Calculated properties

## a single Ge adatom on Re(0001)
transition-state theory on r²SCAN+rVV10 results
remark: this method missed its lab check on barriers
adatom hop rate per path along the easy diffusion direction at 25 °C: 1e+09 s⁻¹
adatom hop rate per path along the easy diffusion direction at 100 °C: 4.8e+09 s⁻¹
adatom hop rate per path along the easy diffusion direction at 250 °C: 2.8e+10 s⁻¹
adatom hop rate per path along the easy diffusion direction at 400 °C: 7.5e+10 s⁻¹

## lone Co adatom on two epitaxial Zn monolayers strained to the in-plane lattice of the underlying Cu(111)
transition-state theory on PBEsol with r²SCAN+rVV10's prefactor results
remark: not checked against measurements; the added element's arrangement is assumed
adatom hop rate per path along the easy diffusion direction at 25 °C: 3e+09 s⁻¹
adatom hop rate per path along the easy diffusion direction at 100 °C: 1.1e+10 s⁻¹
adatom hop rate per path along the easy diffusion direction at 250 °C: 5.1e+10 s⁻¹